DFT results

LC-ωPBE-D3(BJ)/SMD//B3LYP-D4 run on aqueous cleavage of the Si-Ge bond of Si(OH)-Ge at a corner of a ten-atom cage cut from silicon and capped with H, as on a (111) face, with Si elsewhere (a cluster model of SiGe) by water, direct reaction in pure water with 3 more waters included explicitly, no intermediate adduct (remark: this method missed its lab check) finished: ΔGRC relative to isolated reactants (T = 25 °C) = 11.8 kJ mol⁻¹, relative Gibbs energy ΔG of the intermediate (bond cleaved, incoming group bound to the central atom, 25 °C, separated reactants as zero) = 90.3 kJ mol⁻¹, ΔG‡(TS2, H transfer) measured from the separated reactants at 25 °C = 90.1 kJ mol⁻¹, Gibbs free energy of the product complex relative to the separated reactants at 25 °C = -35.7 kJ mol⁻¹
r²SCAN-D4/SMD//B3LYP-D4 run on aqueous-phase oxidation of Ge(OH)₃-SiH₃ (a model cluster for SiGe) with H₂SO₅ at the Ge-Si bond, extra explicit H2O: 3, etchant: 1 M and preassociated, oxidation: multistep (remark: this method missed its lab check) finished: ΔGRC relative to isolated reactants (T = 25 °C) = 2.2 kJ mol⁻¹, Gibbs energy of the first transition state relative to the separated reactants (Si-O forms, Ge-Si breaks and 2 H transfers, 25 °C) = 59.6 kJ/mol, Gibbs free energy of the intermediate (bond cleaved, nothing in its place) relative to the separated reactants at 25 °C = -17.1 kJ mol⁻¹, Gibbs energy of the second transition state relative to the separated reactants (Ge-O forms, O-O breaks and 2 H transfers, 25 °C) = 2.0 kJ/mol, Gibbs free energy of the product complex relative to the separated reactants at 25 °C = -428.6 kJ mol⁻¹